DFT results

At the rev-vdW-DF2 level, surface-bound CH₃C(O)CHC(CH₂)O on aluminum-terminated NiAl(100) shows a shortest bond from adsorbate C to surface Al of 2.09 Å, a shortest bond from adsorbate O to surface Al of 1.90 Å, a longest C-C bond length within the adsorbate of 1.52 Å and a longest C-O bond length within the adsorbate of 1.52 Å.